- LiSr3NbO6 (space group R-3c): r²SCAN ratio of bulk to shear moduli (K/G) 1.94, compressional wave velocity 5.90 km s⁻¹, transverse speed of sound 3.26 km s⁻¹, average sound speed v_avg 3.63 km s⁻¹, Debye temperature 448 K, κ_ph,min 1.2 W/mK
- AgSb(SO4)2 (space group R-3): r²SCAN ratio of bulk to shear moduli (K/G) 2.65, compressional wave velocity 3.87 km s⁻¹, transverse speed of sound 1.94 km s⁻¹, average sound speed v_avg 2.18 km s⁻¹, Debye temperature 277 K, κ_ph,min 0.79 W/mK
- VW3B4 (space group Pmm2): r²SCAN (remark: metallic, and in good metals electrons carry most of the heat) ratio of bulk to shear moduli (K/G) 1.57, compressional wave velocity 6.88 km s⁻¹, transverse speed of sound 4.04 km s⁻¹, average sound speed v_avg 4.48 km s⁻¹, Debye temperature 618 K, κ_ph,min 1.8 W/mK
- Sr2Pd4Ge3Sb (space group P-4m2): r²SCAN (remark: metallic, and in good metals electrons carry most of the heat) ratio of bulk to shear moduli (K/G) 3.25, compressional wave velocity 4.11 km s⁻¹, transverse speed of sound 1.92 km s⁻¹, average sound speed v_avg 2.16 km s⁻¹, Debye temperature 235 K, κ_ph,min 0.59 W/mK
- Mg5NbRh6 (space group Cmmm): r²SCAN (remark: metallic, and in good metals electrons carry most of the heat) ratio of bulk to shear moduli (K/G) 1.97, compressional wave velocity 5.55 km s⁻¹, transverse speed of sound 3.05 km s⁻¹, average sound speed v_avg 3.40 km s⁻¹, Debye temperature 412 K, κ_ph,min 1.1 W/mK
- CaCu2O4 (space group Pbcm): r²SCAN ratio of bulk to shear moduli (K/G) 1.64, compressional wave velocity 5.53 km s⁻¹, transverse speed of sound 3.21 km s⁻¹, average sound speed v_avg 3.56 km s⁻¹, Debye temperature 471 K, κ_ph,min 1.3 W/mK
- Sc3AuIn2 (space group P4/mmm): r²SCAN (remark: metallic, and in good metals electrons carry most of the heat) ratio of bulk to shear moduli (K/G) 2.09, compressional wave velocity 4.28 km s⁻¹, transverse speed of sound 2.31 km s⁻¹, average sound speed v_avg 2.58 km s⁻¹, Debye temperature 277 K, κ_ph,min 0.64 W/mK
- Ca2PdAg (space group P4/mmm): r²SCAN (remark: metallic, and in good metals electrons carry most of the heat) ratio of bulk to shear moduli (K/G) 2.22, compressional wave velocity 3.86 km s⁻¹, transverse speed of sound 2.05 km s⁻¹, average sound speed v_avg 2.29 km s⁻¹, Debye temperature 239 K, κ_ph,min 0.54 W/mK
- Eu2RuH6 (space group Fm-3m): r²SCAN ratio of bulk to shear moduli (K/G) 1.69, compressional wave velocity 3.93 km s⁻¹, transverse speed of sound 2.26 km s⁻¹, average sound speed v_avg 2.51 km s⁻¹, Debye temperature 330 K, κ_ph,min 0.92 W/mK
- SrCo(PO4)2 (space group P-1): r²SCAN+U ratio of bulk to shear moduli (K/G) 1.71, compressional wave velocity 4.43 km s⁻¹, transverse speed of sound 2.54 km s⁻¹, average sound speed v_avg 2.82 km s⁻¹, Debye temperature 355 K, κ_ph,min 0.95 W/mK
- YOF (space group Pbca): r²SCAN ratio of bulk to shear moduli (K/G) 2.04, compressional wave velocity 6.75 km s⁻¹, transverse speed of sound 3.68 km s⁻¹, average sound speed v_avg 4.10 km s⁻¹, Debye temperature 518 K, κ_ph,min 1.4 W/mK
- Ta2Co2GaSb (space group I-42d): r²SCAN ratio of bulk to shear moduli (K/G) 1.82, compressional wave velocity 5.34 km s⁻¹, transverse speed of sound 3.01 km s⁻¹, average sound speed v_avg 3.35 km s⁻¹, Debye temperature 393 K, κ_ph,min 0.98 W/mK
- Ti4Fe3Ru (space group P4/mmm): r²SCAN (remark: metallic, and in good metals electrons carry most of the heat) ratio of bulk to shear moduli (K/G) 1.83, compressional wave velocity 7.09 km s⁻¹, transverse speed of sound 3.99 km s⁻¹, average sound speed v_avg 4.44 km s⁻¹, Debye temperature 560 K, κ_ph,min 1.5 W/mK
- Sc2Pd2In (space group P4/mbm): r²SCAN (remark: metallic, and in good metals electrons carry most of the heat) ratio of bulk to shear moduli (K/G) 2.65, compressional wave velocity 4.73 km s⁻¹, transverse speed of sound 2.37 km s⁻¹, average sound speed v_avg 2.66 km s⁻¹, Debye temperature 297 K, κ_ph,min 0.74 W/mK
- Sc2ZnAl3 (space group Fmmm): r²SCAN (remark: metallic, and in good metals electrons carry most of the heat) ratio of bulk to shear moduli (K/G) 1.21, compressional wave velocity 7.16 km s⁻¹, transverse speed of sound 4.49 km s⁻¹, average sound speed v_avg 4.94 km s⁻¹, Debye temperature 562 K, κ_ph,min 1.3 W/mK
- MgHfCu4 (space group F-43m): r²SCAN (remark: metallic, and in good metals electrons carry most of the heat) ratio of bulk to shear moduli (K/G) 2.02, compressional wave velocity 4.97 km s⁻¹, transverse speed of sound 2.71 km s⁻¹, average sound speed v_avg 3.03 km s⁻¹, Debye temperature 373 K, κ_ph,min 0.99 W/mK